Q: What does HISS give for an O vacancy with added H and OH near the interface of GeO2 on Ge(001) (0.4 Å into the amorphous GeO2 from interface 1) (remark: one site in one model; a lower structure may be missing; not checked against measurements)?
A: The binding energy (positive if bound) relative to a free H atom and a free OH radical (charge +2 before and after) is 6.50 eV, the binding energy (positive if bound) relative to a free H atom and a free OH radical (charge +1 before and after) is 5.23 eV, the binding energy (positive if bound) relative to a free H atom and a free OH radical (charge 0 before and after) is 6.07 eV, the binding energy (positive if bound) relative to a free H atom and a free OH radical (Fermi level at the VBM of Ge) is 6.22 eV, the binding energy (positive if bound) relative to a free H atom and a free OH radical (Fermi level at mid-gap of Ge) is 6.07 eV and the binding energy (positive if bound) relative to a free H atom and a free OH radical (Fermi level at the CBM of Ge) is 6.07 eV.

Q: What does HISS give for a regular Si-Si bond with added H and OH near the interface of Si4O5N2 on Si(001) (1.0 Å into the Si from interface 1) (remark: one site in one model; a lower structure may be missing; not checked against measurements)?
A: The binding energy (positive if bound) relative to a free H atom and a free OH radical (charge 0 before and after) is 6.00 eV, the binding energy (positive if bound) relative to a free H atom and a free OH radical (Fermi level at the VBM of Si) is 6.00 eV, the binding energy (positive if bound) relative to a free H atom and a free OH radical (Fermi level at mid-gap of Si) is 6.00 eV and the binding energy (positive if bound) relative to a free H atom and a free OH radical (Fermi level at the CBM of Si) is 6.00 eV.

Q: What does hybrid DFT (HSE06) give for a regular Si-Si bond with added H and OH near the interface of SiO2 on Si(001) (model 3) (1.6 Å into the Si from interface 1) (remark: one site in one model; a lower structure may be missing; its rebonding leaves an atom further out short of a bond; its depth differs with its charge; not checked against measurements)?
A: The binding energy (positive if bound) relative to a free H atom and a free OH radical (charge +1 before and after) is 6.03 eV.